1. BaCrNiAs2 (I-4m2): r2SCAN meta-GGA Cr magnetic moment 2.74 Bohr magnetons, Ni magnetic moment -0.70 Bohr magnetons, As magnetic moment -0.15 Bohr magnetons
2. SrCuPS$_{4}$ (I-4, #82): r²SCAN+rVV10 shortest P–S distance 2.07 Å, shortest Cu–S distance 2.26 Å, shortest Sr–S distance 2.94 Å
3. Hf4NiCuSb2 (Pm): r2SCAN meta-GGA average QTAIM atomic volume of Hf 15.8 Å3, average QTAIM atomic volume of Ni 18.6 Å3, average QTAIM atomic volume of Cu 18.7 Å3, average QTAIM atomic volume of Sb 27.3 Å3
4. C$_{15}$H$_{21}$NO$_{2}$ (P-1, #2): r²SCAN+rVV10 n(N 2p) per atom summed over filled states 3.9, occupied N 2p band centre relative to the VBM -5.12 eV
5. V$_{2}$SiO$_{7}$ (P6$_{3}$/m, #176): r2SCAN meta-GGA average Bader charge of V 2.33 e, average Bader charge of Si 3.36 e, average Bader charge of O -1.15 e
6. Y$_{6}$Te$_{5}$S (C2/m, #12): r²SCAN+rVV10 ρλ figure of merit along the worst transport axis 161 ×10⁻¹⁶ Ω m²
7. SrCuScS$_{3}$ (C2/m, #12): r2SCAN meta-GGA average Bader charge of Sr 1.52 e, average Bader charge of Cu 0.49 e, average Bader charge of Sc 1.87 e, average Bader charge of S -1.29 e
8. Y$_{8}$As$_{3}$PTe$_{3}$ (R-3m, #166): r²SCAN+rVV10 cell volume per atom 27.5 Å3/atom
9. Gd3MgAlS7 (P63): r2SCAN meta-GGA hole effective mass m$_{h}$* in the (001) plane 0.95 m_e, hole effective mass along the c axis 1.7 m_e
10. SrRhAl$_{9}$ (P6$_{3}$/mmc, #194): r2SCAN meta-GGA ΔH$_{f}$ -0.38 eV atom⁻¹
11. MnZn$_{2}$ (I4$_{1}$/amd, #141): r2SCAN meta-GGA average Bader charge of Mn 0.37 e, average Bader charge of Zn -0.19 e
12. KLaAu$_{2}$Bi$_{2}$ (P-3m1, #164): r²SCAN+rVV10 cell volume per atom 30.5 Å3/atom